Task: estimate the PBE0-D3(BJ)//ωB97X-D3(BJ) result for the gas-phase dissociative ionization e⁻ + Mo(dmae)2 → Mo(dmae)⁺ + dmae + 2 e⁻ (dmae: 2-dimethylaminoethoxo) (remark: not checked against measurements; a ground state's spin is unsure).
Answer: thermochemical threshold at 0 K 10.19 eV

Task: estimate the PBE0-D3(BJ)//ωB97X-D3(BJ) result for the gas-phase dissociative electron attachment e⁻ + SiMe2(OEt) → SiMe(OEt)⁻ + CH3 (remark: not checked against measurements).
Answer: thermochemical threshold at 0 K 2.11 eV